First-principles data

Y₂PdPb₆ [Fm3̄m, cubic] | r2SCAN | volume 28.9 Å³ per atom
B₂CS [I4̄2d, tetragonal] | r2SCAN | volume 8.8 Å³ per atom